Computed values

formula	symmetry	system	theory	remark	result
Li2VS2	Fmm2, No. 42	-	SCAN	doubtful: it includes the strain energy of another functional's geometry	formation energy per atom -1.10 eV atom⁻¹
HgGeSe2	-	sheet, two layers, parallel, Se over Se	rev-vdW-DF2	doubtful: the gap is so narrow that the bands may be crossed or inverted	calculated Eg^dir 0.126 eV